HSE06 run on Zr3B4 (0 1 0) (space group Immm), 8.8-Å-thick slab (remark: doubtful: it includes the strain energy of another functional's geometry) finished: E_surf = 3.31 J m⁻²
r2SCAN+D3(BJ) run on ordered Mg0.5Zn0.5Se0.75Te0.25 (0 1 0) (space group Cm), 4.2-Å-thick slab finished: E_surf = 0.47 J m⁻²
PBEsol run on LaHfAu2Ga2 (space group P-6m2), (11-20) surface, 4.4 Å film finished: E_surf = 1.45 J m⁻²
PBEsol run on PdRuAs (1 1 0) (space group F-43m), 8.1-Å-thick slab finished: E_surf = 1.61 J m⁻²
r2SCAN+SOC run on Rh3W (10-10) (space group P6_3/mmc), 14.1-Å-thick slab (remark: doubtful: it includes the strain energy of another functional's geometry) finished: E_surf = 2.60 J m⁻²
HISS run on ordered W0.625Mo0.375 (10-10) (space group R32), 8.2-Å-thick slab (remark: doubtful: it includes the strain energy of another functional's geometry) finished: E_surf = 4.05 J m⁻²
PET-OMat-S+D3(BJ) (machine-learned potential) run on ordered Cd0.8Zn0.2Se0.4Te0.6 (11-20) (space group R3m), 4.4-Å-thick slab finished: E_surf = 0.34 J m⁻²
PBEsol+D3(BJ)-ATM run on VAu (space group P21/m), (010) surface, 4.1 Å film finished: E_surf = 2.41 J m⁻²
WC run on TaRh (space group Pmma), (100) surface, 6.8 Å film (remark: doubtful: it includes the strain energy of another functional's geometry) finished: E_surf = 2.62 J m⁻²
LDA run on ordered Mg0.5Zn0.5Se (1 0 0) (space group Pmn2_1), 4.1-Å-thick slab (remark: doubtful: it includes the strain energy of another functional's geometry) finished: E_surf = 0.45 J m⁻²
N12 run on Al2Ga5Zn4 (1 0 0) (space group C2/m), 10.4-Å-thick slab (remark: doubtful: it includes the strain energy of another functional's geometry) finished: E_surf = 0.59 J m⁻²
r2SCAN run on yttrium monocarbide (0 1 0) (space group C2/m), 5.2-Å-thick slab finished: E_surf = 1.45 J m⁻²
EAM (force field) run on Co2AgAl4 (space group R-3m), (11-20) surface, 5.6 Å film finished: E_surf = 1.30 J m⁻²
PET-OMat-S (machine-learned potential) run on Y3Sb2Te (space group P-3m1), (10-10) surface, 11.2 Å film finished: E_surf = 1.18 J m⁻²
GAM run on SnAg (1 0 0) (space group I4/m), 10.6-Å-thick slab (remark: doubtful: it includes the strain energy of another functional's geometry) finished: E_surf = 0.34 J m⁻²
HSE03 run on Nb2MnPd (space group P4/mmm), (110) surface, 6.1 Å film (remark: doubtful: it includes the strain energy of another functional's geometry) finished: E_surf = 2.25 J m⁻²